Computed values

compound & case & theory & remark & result \\
\hline
PtSSe (Se-Pt-S from the top) on HfS$_2$ in the AbC CbA stacking & site letters run upward, cations lowercase and anions uppercase, layers constrained to equal in-plane lattice constants & r²SCAN+rVV10 & not checked against measurements & energy relative to AbC AcB stacking 79.50 meV per unit cell; interlayer spacing between the facing atomic planes 3.622 Å; electrostatic potential step (vacuum above minus below) 812.9 mV \\
SnSSe/ZrS$_2$ heterobilayer (top/bottom) in AbC/BaC stacking, upper layer Se-Sn-S bottom to top & site letters run upward, cations lowercase and anions uppercase, layers constrained to equal in-plane lattice constants & rev-vdW-DF2 & not checked against measurements; sensitive to the choice of valence shells & energy relative to AbC AcB stacking 16.70 meV per unit cell; interlayer spacing between the facing atomic planes 3.086 Å \\